Simulation summary

At the r²SCAN level, Ba2AgAuZn in P21/m shows a barium 5p occupation number per atom of 6.0, an occupied Ba 5p band centre relative to E_F of -14.35 eV, a silver 4d occupation number per atom of 9.9, an occupied Ag 4d band centre relative to E_F of -4.92 eV, a gold 5d occupation number per atom of 9.8 and an occupied Au 5d band centre relative to E_F of -4.77 eV.